Calculated properties

Crystal	Case	Theory	Remark	ε_vert(+1 → 0) − E_VBM of 4H-SiC [eV]	Reorganization energy in the final charge state, q = +1 → 0 [eV]	ε_vert(0 → +1) − E_VBM of 4H-SiC [eV]	Reorganization energy in the final charge state, q = 0 → +1 [eV]	ΔQ between the relaxed geometries of charge states +1 and 0 [amu^½ Å]
vacant C site near the interface of SiO2 on 4H-SiC(1-100)	in 4H-SiC, d = 3.7 Å from interface 1, site CN = 4 (Si)	HSE06	one site in one model; this method missed its lab check	2.46	0.85	0.81	0.80	3.5